## Ba₂AlIn₃Se₄Te₄ (Pm, #6)
PET-MAD-S 1.6 (machine-learned potential) results
G_VRH: 12.23 GPa
aggregate Young's modulus Y (VRH): 31.31 GPa
largest normal-mode wavenumber at the simulation cell's Brillouin-zone center: 347.5 cm-1
excess enthalpy over a mechanical mixture of Cccm BaAl₂Se₂Te₂ and Cccm BaIn₂Se₂Te₂: 4.547 meV per atom
Poisson's ratio νH in the Hill approximation: 0.280
longitudinal acoustic velocity (polycrystalline average): 2.833 km s⁻¹